First-principles data

We ran r2SCAN meta-GGA on YNiGa3 intermetallic [Pnma] and found that its reflectivity for light of wavelength 450 nm is 53 %, its reflectivity for light of wavelength 550 nm is 51 %, its reflectivity for light of wavelength 633 nm is 52 % and its reflectivity for light of wavelength 650 nm is 52 %.

When ScCoIrIn intermetallic [F-43m] is calculated with r2SCAN meta-GGA, the shortest Co–In distance is 2.76 Å, the shortest Sc–Co distance is 2.76 Å and the shortest Sc–Ir distance is 2.76 Å.

We ran r2SCAN meta-GGA on La2Rh4ZnSn3 intermetallic [P-4m2] and found that its mean atoms-in-molecules (AIM) charge on La is 1.61 e, its mean atoms-in-molecules (AIM) charge on Rh is -0.98 e, its mean atoms-in-molecules (AIM) charge on Zn is 0.17 e and its mean atoms-in-molecules (AIM) charge on Sn is 0.18 e.

When the potassium thallium holmium chloride KTl2HoCl6 [R-3] is calculated with r2SCAN+rVV10, the shortest Ho–Cl distance is 2.61 Å, the shortest K–Cl distance is 3.03 Å and the shortest Tl–Cl distance is 3.19 Å.

We ran r2SCAN meta-GGA on Y6PS5 [C2/m] and found that its mean atomic volume is 21 Å3/atom.

We ran r2SCAN+rVV10 on Rb2Pr2USe6 [C2/m] and found that its shortest U–Se distance is 2.85 Å, its shortest Pr–Se distance is 2.98 Å and its shortest Rb–Se distance is 3.44 Å.

When the barium gold aluminum selenide BaAu2AlSe4 [I222] is calculated with r2SCAN+rVV10, the color coordinate L* is 55, the CIE a* is -8, the CIELAB yellow-blue coordinate b* is -4 and the CIELAB chroma C* is 9.

We ran r2SCAN meta-GGA on LaY3 intermetallic [P-6m2] and found that its nearest-neighbour spacing d(Y–Y) is 3.57 Å and its nearest-neighbour spacing d(La–La) is 3.69 Å.